Q: What does r²SCAN give for orthorhombic Pb3SnS2Se2 [Cmmm] (pressurized to 4 GPa) (remark: without LO-TO splitting)?
A: The ω_max(Γ) is 236 cm-1.